Calculated properties

## H2InI3Br2 (P1)
LDA results
remark: doubtful: it includes the strain energy of another functional's geometry
mixing enthalpy with respect to P1 H2InI5 and P1 H2InBr5: 12.79 meV/atom